We ran r²SCAN on Fe2Ni3 in C2/m and found that its mean nearest-neighbour (NN) distance of iron for a coordination number of 12 is 2.506 Å.
When the (001) surface of Fe13Si2 in C2/m (14.0 Å film) is calculated with HSEsol, the magnetic moment is 2.42 Bohr magnetons per atom.
When C2HfTa3 in P63/mmc is calculated with r²SCAN+rVV10, the N(E) within ~0.4 eV of EF is 0.548 states/eV per atom.
We ran rev-vdW-DF2 on D024 Pd3Ti and found that its N(E) within ~0.4 eV of EF is 0.540 states/eV per atom.
We ran HSE06 on the neutral La_Rh defect in LaNRhSi in P4/nmm (32-site supercell, all Δμ = 0 relative to the elemental phases) (remark: doubtful: it includes the strain energy of another functional's geometry) and found that its ΔEf is 6.25 eV.
When the neutral Mg_Al defect in AlCaMg in C2/m (36-atom simulation cell) is calculated with PBEsol, the N(E) within ~0.4 eV of EF is 0.580 states/eV per atom.
When the Ge_W defect in BW2 in I4/mcm (on 1 of 16 sublattice sites) is calculated with PBEsol, the substitution energy is 1.88 eV.
We ran PBEsol on BaNb2O6 in Pbam and found that its lowest zone-center optical phonon frequency (negative if imaginary) is 37.85 1/cm.